Nb2Zr3O10 (C2/m, No. 12)
functional: DFT (PBEsol)
density: 6.506 g/cm³
mean distance to the nearest neighbour: 2.152 Å
lattice constant a: 11.78 Å
lattice constant b: 3.558 Å
lattice constant c: 8.687 Å
β of the conventional cell: 119.7 °

GaAuSSe (R3m, No. 160)
functional: PBE+D3(BJ)
density: 6.704 g/cm³
mean distance to the nearest neighbour: 2.366 Å
lattice constant a: 4.095 Å
lattice constant c: 19.33 Å
mean distance from the Ga site to its 4 nearest neighbours: 2.475 Å

SnPbZrHfO6 (Imm2)
functional: DFT (PBEsol)
density: 8.122 g/cm³
mean distance to the nearest neighbour: 2.111 Å
lattice constant a: 5.778 Å
lattice constant b: 5.792 Å
lattice constant c: 8.450 Å
mean distance from the Hf site to its 5 nearest neighbours: 2.043 Å

ordered W0.5Mo0.5S2 (P-6m2, No. 187)
functional: rev-vdW-DF2
density: 6.292 g/cm³
mean distance to the nearest neighbour: 2.413 Å
lattice constant a: 3.170 Å
lattice constant c: 12.38 Å
mean distance from the S site to its 3 nearest neighbours: 2.413 Å

ordered Ge0.5Sn0.5O (P21/m, No. 11), at a pressure of 9 GPa
functional: PBE+D3(BJ)
density: 6.760 g/cm³
mean distance to the nearest neighbour: 2.020 Å
mean distance from the Ge site to its 4 nearest neighbours: 2.035 Å

B1 HoP
functional: DFT (PBEsol)
remark: not the ground state
density: 7.630 g/cm³
mean distance to the nearest neighbour: 2.773 Å
lattice constant a: 5.546 Å
mean distance from the P site to its 6 nearest neighbours: 2.773 Å
experiment: density = 7.304 g/cm³ (X-ray), a = 5.626 Å (NaCl type)

Hg2Mg4SeSTe4 (C2, No. 5)
functional: r2SCAN meta-GGA
density: 4.964 g/cm³
mean distance to the nearest neighbour: 2.666 Å
lattice constant a: 6.340 Å
lattice constant b: 18.64 Å
lattice constant c: 6.340 Å
β of the conventional cell: 90.11 °

SnRuAs2 (R3m)
functional: DFT (PBEsol)
density: 6.489 g/cm³
mean distance to the nearest neighbour: 2.433 Å
lattice constant a: 4.028 Å
lattice constant c: 20.20 Å
mean distance from the Sn site to its 4 nearest neighbours: 2.661 Å

spinel In2CdO4, ε_biax = +2.4% in the (001) plane
functional: DFT (PBE)
density: 6.534 g/cm³
mean distance to the nearest neighbour: 2.206 Å
shortest distance from In to its first shell of neighbours: 2.198 Å
longest distance from In to its first shell of neighbours: 2.243 Å
strain normal to the (001) plane: -3.129 %
experiment: unstrained In2CdO4 (spinel, Fd-3m): density = 6.92 g/cm³ (powder)

InB5N6 (P3m1, No. 156)
functional: DFT (PBE)
density: 4.698 g/cm³
mean distance to the nearest neighbour: 1.631 Å
lattice constant a: 2.600 Å
lattice constant c: 15.27 Å
mean distance from the In site to its 4 nearest neighbours: 2.522 Å

InTe (P-6m2)
functional: PBE+D3(BJ)
density: 5.720 g/cm³
mean distance to the nearest neighbour: 2.825 Å
lattice constant a: 4.323 Å
lattice constant c: 17.39 Å
shortest distance from In to another atom: 2.788 Å
experiment: InTe (tetragonal, I4/mcm): density = 6.29 g/cm³

magnesite (MgCO3)
functional: DFT (PBE)
density: 2.912 g/cm³
mean distance to the nearest neighbour: 1.463 Å
lattice constant a: 4.685 Å
lattice constant c: 15.18 Å
mean distance from the C site to its 6 nearest neighbours: 2.142 Å
experiment: density = 3 g/cm³ (magnesite, specific gravity), a = 4.633, c = 15.016 Å (magnesite, synthetic)

body-centered tetragonal ZnO
functional: DFT (PBE)
density: 5.202 g/cm³
mean distance to the nearest neighbour: 1.971 Å
lattice constant a: 5.622 Å
lattice constant c: 3.287 Å
shortest distance from Zn to another atom: 1.971 Å
experiment: ZnO (P63mc): density = 5.606 g/cm³ (bulk)

InB4AsSb4 (R3m, No. 160)
functional: DFT (PBE)
density: 5.732 g/cm³
mean distance to the nearest neighbour: 2.296 Å
lattice constant a: 3.588 Å
lattice constant c: 56.12 Å
mean distance from the B site to its 4 nearest neighbours: 2.226 Å

ordered Mg0.5Zn0.5O (I-42d, No. 122)
functional: DFT-LDA
density: 4.216 g/cm³
mean distance to the nearest neighbour: 1.923 Å
lattice constant a: 7.722 Å
lattice constant c: 6.431 Å

VGeO4 (I41md, No. 109)
functional: DFT (PBEsol)
density: 5.408 g/cm³
mean distance to the nearest neighbour: 1.895 Å
lattice constant a: 6.262 Å
lattice constant c: 5.874 Å
mean distance from the Ge site to its 6 nearest neighbours: 1.902 Å

In2Ag2IClBr2 (P4mm, No. 99)
functional: DFT (PBE)
density: 4.268 g/cm³
mean distance to the nearest neighbour: 2.892 Å
lattice constant a: 5.532 Å
lattice constant c: 9.758 Å
mean distance from the Ag site to its 2 nearest neighbours: 2.766 Å

RuCo2PtSi8 (P4/mmm)
functional: DFT (PBE)
density: 6.222 g/cm³
mean distance to the nearest neighbour: 2.347 Å
lattice constant a: 3.817 Å
lattice constant c: 11.70 Å
mean distance from the Pt site to its 8 nearest neighbours: 2.521 Å

SnMgSe2 (P4mm, No. 99)
functional: rev-vdW-DF2
density: 4.573 g/cm³
mean distance to the nearest neighbour: 2.686 Å
lattice constant a: 5.154 Å
lattice constant c: 4.114 Å
mean distance from the Se site to its 4 nearest neighbours: 2.770 Å

beta-AgI (P63mc, No. 186)
functional: DFT (PBEsol)
density: 5.818 g/cm³
mean distance to the nearest neighbour: 2.791 Å
lattice constant a: 4.558 Å
lattice constant c: 7.448 Å
mean distance from the Ag site to its 4 nearest neighbours: 2.792 Å
experiment: density = 5.67 g/cm³ (β, wurtzite), a = 4.58, c = 7.49 Å (wurtzite, 93 K)

ZnIr3N (Pm-3m, No. 221)
functional: DFT (PBE)
density: 16.14 g/cm³
mean distance to the nearest neighbour: 2.204 Å
lattice constant a: 4.071 Å
mean distance from the Zn site to its 12 nearest neighbours: 2.879 Å

NiCo2Ru3 (P-3m1, No. 164)
functional: DFT (PBE)
density: 10.63 g/cm³
mean distance to the nearest neighbour: 2.444 Å
lattice constant a: 4.124 Å
lattice constant c: 5.088 Å
mean distance from the Ru site to its 8 nearest neighbours: 2.556 Å

Mg2Hg2TeSe3 (R3m)
functional: DFT (PBEsol)
density: 5.812 g/cm³
mean distance to the nearest neighbour: 2.620 Å
lattice constant a: 4.368 Å
lattice constant c: 42.23 Å
mean distance from the Hg site to its 4 nearest neighbours: 2.684 Å

VSSe (P63mc, No. 186)
functional: PBE+D3(BJ)
density: 5.033 g/cm³
mean distance to the nearest neighbour: 2.383 Å
lattice constant a: 3.212 Å
lattice constant c: 11.96 Å
mean distance from the V site to its 6 nearest neighbours: 2.409 Å